First-principles data

DFT-PBEsol run on AlCuPt (space group P3m1) finished: length of lattice vector a = 2.809 Å, cell length c = 6.076 Å, theoretical density = 11.43 g cm⁻³, mean nearest-neighbour distance = 2.543 Å